Q: What does rVV10 give for Ge3 S5 Se1 in Cm (+2% biaxial strain in the (001) plane)?
A: The energy relative to the unstrained cell is 3.563 meV/atom and the mean in-plane stress, positive in tension is 1.289 GPa.

Task: estimate the DFT-HSE06 result for Ge4 Mo1 Nb1 in C2/m.
Answer: theoretical band gap 0.00 eV

Task: estimate the DFT-PBEsol result for Al5P3Sb2 in R3m.
Answer: elastic constant C33 138.5 GPa, elastic constant C44 31.61 GPa, Poisson's ratio (Hill average) 0.274, Vickers hardness (empirical estimate) 5.566 GPa, longitudinal speed of sound in a polycrystal 5.991 km/s and transverse speed of sound in a polycrystal 3.344 km/s

Task: estimate the DFT-HSE06 result for Ag1 Ge1 V1 in P4/nmm.
Answer: volume 16.5 Å³/atom